Computed values

SrLaFeRuO6 [Pc] by r2SCAN+U => magnitude of the Ru quadrupole coupling constant 137 MHz, highest NQR transition frequency for Ru 40.9 MHz
orthorhombic BaSrNp2O6 [Cmmm] by r2SCAN+U => magnitude of the Sr quadrupole coupling constant 67.5 MHz, highest NQR transition frequency for Sr 10.6 MHz
orthorhombic ScNbAs [Pnma] by r²SCAN => magnitude of the Nb quadrupole coupling constant 24.8 MHz, highest NQR transition frequency for Nb 4.11 MHz, zz component of the As electric-field-gradient tensor in its principal axis system 4.71 ×10²¹ V/m², As-site field-gradient asymmetry parameter 0.08, magnitude of the As quadrupole coupling constant 35.4 MHz, highest NQR transition frequency for As 17.7 MHz
monoclinic KCuTeSe3 [P21/m] by r2SCAN+rVV10 => magnitude of the Cu quadrupole coupling constant 12.1 MHz, highest NQR transition frequency for Cu 6.13 MHz, zz component of the Te electric-field-gradient tensor in its principal axis system -9.22 ×10²¹ V/m², Te-site field-gradient asymmetry parameter 0.72
trigonal Ta2CSeS [P3m1] by r2SCAN+rVV10 => magnitude of the S quadrupole coupling constant 3.55 MHz, highest NQR transition frequency for S 1.78 MHz
CoGaSn2Te [P4/mmm] by r²SCAN => magnitude of the Ga quadrupole coupling constant 104 MHz, highest NQR transition frequency for Ga 52.0 MHz, zz component of the Sn electric-field-gradient tensor in its principal axis system -51.0 ×10²¹ V/m², Sn-site field-gradient asymmetry parameter 0.08, zz component of the Te electric-field-gradient tensor in its principal axis system 7.86 ×10²¹ V/m², Te-site field-gradient asymmetry parameter 0.00
rhombohedral MgNiAl4O8 [R3m] by r2SCAN+U => magnitude of the Ni quadrupole coupling constant 0.122 MHz, highest NQR transition frequency for Ni 0.061 MHz
C5H9BrI5N5O [P-1] by r2SCAN+rVV10 => magnitude of the Br quadrupole coupling constant 37.8 MHz, highest NQR transition frequency for Br 19.4 MHz
SrNb(PO4)2 [C2/m] by r²SCAN => magnitude of the Nb quadrupole coupling constant 73.6 MHz, highest NQR transition frequency for Nb 12.0 MHz, zz component of the P electric-field-gradient tensor in its principal axis system -3.34 ×10²¹ V/m², P-site field-gradient asymmetry parameter 0.60
hexagonal HfZrSi [P-62m] by r²SCAN => magnitude of the Zr quadrupole coupling constant 11.0 MHz, highest NQR transition frequency for Zr 2.99 MHz
monoclinic Sc2ZrAu6 [C2/m] by r²SCAN => magnitude of the Zr quadrupole coupling constant 10.4 MHz, highest NQR transition frequency for Zr 2.78 MHz
monoclinic Zr2TiNiPd3As4 [Pm] by r²SCAN => magnitude of the Ni quadrupole coupling constant 9.72 MHz, highest NQR transition frequency for Ni 4.99 MHz
cubic Ca3In2Si3O12 [Ia-3d] by r²SCAN => magnitude of the O quadrupole coupling constant 4.25 MHz, highest NQR transition frequency for O 1.22 MHz
NaNiInCl6 [P-31c] by r2SCAN+U => magnitude of the Ni quadrupole coupling constant 0.469 MHz, highest NQR transition frequency for Ni 0.234 MHz, zz component of the In electric-field-gradient tensor in its principal axis system 1.53 ×10²¹ V/m², In-site field-gradient asymmetry parameter 0.00, magnitude of the In quadrupole coupling constant 28.6 MHz, highest NQR transition frequency for In 4.76 MHz
orthorhombic La2Ni2ZnGa3 [Cmmm] by r²SCAN => magnitude of the Ni quadrupole coupling constant 13.9 MHz, highest NQR transition frequency for Ni 7.02 MHz, zz component of the Zn electric-field-gradient tensor in its principal axis system -8.31 ×10²¹ V/m², Zn-site field-gradient asymmetry parameter 0.31, magnitude of the Zn quadrupole coupling constant 24.5 MHz, highest NQR transition frequency for Zn 7.22 MHz
orthorhombic Cr2MnC [Cmcm] by r²SCAN => magnitude of the Mn quadrupole coupling constant 13.4 MHz, highest NQR transition frequency for Mn 3.73 MHz, zz component of the C electric-field-gradient tensor in its principal axis system 0.76 ×10²¹ V/m², C-site field-gradient asymmetry parameter 0.70
MgZr5In3 [P63/mcm] by r²SCAN => magnitude of the In quadrupole coupling constant 111 MHz, highest NQR transition frequency for In 17.7 MHz
orthorhombic CuAuZn2 [Pmmn] by r²SCAN => magnitude of the Zn quadrupole coupling constant 1.12 MHz, highest NQR transition frequency for Zn 0.328 MHz
SrB2TeO6 [R-3] by r²SCAN => magnitude of the B quadrupole coupling constant 2.57 MHz, highest NQR transition frequency for B 1.29 MHz, zz component of the Te electric-field-gradient tensor in its principal axis system 2.34 ×10²¹ V/m², Te-site field-gradient asymmetry parameter 0.00, zz component of the O electric-field-gradient tensor in its principal axis system 7.11 ×10²¹ V/m², O-site field-gradient asymmetry parameter 1
Rb2La2PaSe6 [C2/m] by r2SCAN+rVV10 => magnitude of the La quadrupole coupling constant 28.0 MHz, highest NQR transition frequency for La 6.00 MHz
monoclinic Li2MoOF5 [Cm] by r2SCAN+U => magnitude of the Mo quadrupole coupling constant 0.844 MHz, highest NQR transition frequency for Mo 0.231 MHz, zz component of the O electric-field-gradient tensor in its principal axis system -3.90 ×10²¹ V/m², O-site field-gradient asymmetry parameter 0.07, magnitude of the O quadrupole coupling constant 2.41 MHz, highest NQR transition frequency for O 0.724 MHz
monoclinic CaAsP [Cc] by r²SCAN => magnitude of the As quadrupole coupling constant 214 MHz, highest NQR transition frequency for As 110 MHz, zz component of the P electric-field-gradient tensor in its principal axis system -11.2 ×10²¹ V/m², P-site field-gradient asymmetry parameter 0.51
monoclinic LaMg3Co [P21/m] by r²SCAN => magnitude of the Co quadrupole coupling constant 105 MHz, highest NQR transition frequency for Co 22.2 MHz
rhombohedral Sr3ScSn6 [R-3c] by r²SCAN => magnitude of the Sc quadrupole coupling constant 1.18 MHz, highest NQR transition frequency for Sc 0.253 MHz, zz component of the Sn electric-field-gradient tensor in its principal axis system 10.6 ×10²¹ V/m², Sn-site field-gradient asymmetry parameter 0.48